With r2SCAN, we obtain for a free-standing 0.92 nm diameter [110] nanowire of TaP in I41md (20 atoms per repeat, as Ta10P10) a mean change in bond length on relaxing from the ideal cut of 0.3 % and a largest distance between nuclei across the wire of 7.8 Å.
Calculations on a free-standing [110] NW (diameter 1.34 nm) of nickel disilicide (NiSi₂) in Fm3̄m, no. 225 (41 atoms per repeat, as Ni14Si27) with r2SCAN yield a mean change in bond length on relaxing from the ideal cut of -1.2 % and a largest distance between nuclei across the wire of 12.3 Å.
Calculations on a free-standing [100] NW (diameter 0.8 nm) of tungsten silicide (WSi₂) in I4/mmm, no. 139 (12 atoms per repeat, as W4Si8) with r2SCAN yield a mean change in bond length on relaxing from the ideal cut of -1.9 % and a largest distance between nuclei across the wire of 6.7 Å.
Calculations on a free-standing [110] NW (diameter 1.53 nm) of AlIr in Pm3̄m, no. 221 (58 atoms per repeat, as Al29Ir29) with r2SCAN (remark: magnetic here, unlike the bulk, perhaps spuriously) yield a mean change in bond length on relaxing from the ideal cut of -0.9 % and a largest distance between nuclei across the wire of 14.3 Å.
Calculations on a free-standing [21̄1̄0] NW (diameter 0.48 nm) of molybdenum monophosphide (MoP) in P6̄m2, no. 187 (4 atoms per repeat, as Mo2P2) with r2SCAN yield a mean change in bond length on relaxing from the ideal cut of 0.1 % and a largest distance between nuclei across the wire of 3.7 Å.
With r2SCAN, we obtain for a free-standing [010] NW (diameter 1.28 nm) of nickel monosilicide (NiSi) in Pnma, no. 62 (36 atoms per repeat, as Ni18Si18) a mean change in bond length on relaxing from the ideal cut of -1.6 % and a largest distance between nuclei across the wire of 11.9 Å.
With r2SCAN, we obtain for a free-standing [100] NW (diameter 0.96 nm) of titanium mononitride (TiN) in Fm3̄m, no. 225 (32 atoms per repeat, as Ti16N16) (remark: magnetic here, unlike the bulk, perhaps spuriously) a mean change in bond length on relaxing from the ideal cut of -1.0 % and a largest distance between nuclei across the wire of 8.8 Å.
Calculations on a free-standing [110] NW (diameter 1.29 nm) of niobium monoarsenide (NbAs) in I4₁md, no. 109 (36 atoms per repeat, as Nb18As18) with r2SCAN (remark: partly reconstructed from the ideal cut) yield a mean change in bond length on relaxing from the ideal cut of 3.2 % and a largest distance between nuclei across the wire of 12.0 Å.
Calculations on a free-standing 0.78 nm diameter [110] nanowire of Al3Sc in Pm-3m (16 atoms per repeat, as Al12Sc4) with r2SCAN (remark: magnetic here, unlike the bulk, perhaps spuriously) yield a mean change in bond length on relaxing from the ideal cut of -0.8 % and a largest distance between nuclei across the wire of 6.3 Å.
With r2SCAN, we obtain for a free-standing [100] NW (diameter 0.57 nm) of gold (Au) in Fm3̄m, no. 225 (6 atoms per repeat) (remark: partly reconstructed from the ideal cut) a mean change in bond length on relaxing from the ideal cut of 0.2 % and a largest distance between nuclei across the wire of 3.5 Å.
Calculations on a free-standing [001] NW (diameter 0.44 nm) of platinum monosilicide (PtSi) in Pnma, no. 62 (6 atoms per repeat, as Pt3Si3) with r2SCAN (remark: partly reconstructed from the ideal cut) yield a mean change in bond length on relaxing from the ideal cut of -5.3 % and a largest distance between nuclei across the wire of 3.8 Å.
Calculations on a free-standing [110] NW (diameter 0.61 nm) of AlPt in P2₁3, no. 198 (14 atoms per repeat, as Al7Pt7) with r2SCAN (remark: partly reconstructed from the ideal cut) yield a mean change in bond length on relaxing from the ideal cut of 3.4 % and a largest distance between nuclei across the wire of 4.5 Å.